formula	symmetry	case	theory	remark	result	experiment
rhombohedral AlTiN2	R-3m	dilute limit of Cu doping	r²SCAN	-	heat of solution of Cu 1.26 eV; heat of solution of Cu at saturation 1.26 eV; change of volume by one atom of Cu 0.8 Å³; excess of the heat at saturation over that from the element 0.00 eV	-
hexagonal AgAuAl2O4	P-6m2	-	DD-r2SCANH with spin-orbit coupling	-	calculated band gap 1.63 eV	-
Ca4LaO(BO3)3	Cm	-	r2SCAN, of the electrons alone, at long wavelengths	-	birefringence 0.033; refractive index 1.747	-
Ca2NdNbO6	P21/c	(100) surface	r²SCAN	4f levels left out	ionization potential 5.79 eV	-
orthorhombic MnGaAl3	Imma	-	r²SCAN	-	largest atomic moment 2.29 μB; magnetisation 0.00 T; size of the spin polarisation at Fermi level 0.00 %; lead of parallel spins over the best other order -52 meV per magnetic atom	-
orthorhombic AuPS	Pnma	-	HSE06	-	calculated least direct gap 0.90 eV; calculated band gap with spin-orbit coupling 0.64 eV	-
CrB-type YGe	-	-	r2SCAN+rVV10	-	bulk modulus 88 GPa	-
beta-HgS	F-43m	-	r²SCAN	-	energy of formation -0.21 eV per atom	formation enthalpy -53.56 kJ/mol (black, 298 K)
Th2Ge	I4/mcm	(101) surface	r²SCAN	-	work function 2.97 eV	-
K2CoV2O7	P-421m	-	r2SCAN+U	the magnetic order is undecided	net moment 0.25 μB per atom	-
orthorhombic GaCrSe3	Pnma	-	r²SCAN	-	energy of formation -0.80 eV per atom	-
Ti4V3Mn5	Amm2	(211) surface	r²SCAN	-	surface energy 2.40 J/m²	-
(101) monoclinic MnFeB surface	C2/m	-	r²SCAN	-	surface energy 2.37 J/m²	-
A15 Nb3Ge	Pm-3n	(210) surface	r²SCAN	-	surface energy 2.11 J/m²	-
rhombohedral HfNb2C2	R-3m	face: (0 0 1), rich: C	r²SCAN	-	surface energy of the lowest termination of (001) at the C-rich limit 2.65 J/m²; work function of the lowest termination of (001) at the C-rich limit 4.68 eV	-
tetragonal Be2SnGeP4	I-4	In-on-Sn substitution	a hydrogen-like model (on r2SCAN's band mass)	a hydrogen-like estimate	defect's acceptor level, above the valence-band top 0.04 eV; defect's deepest level, from the nearer band edge 0.04 eV	-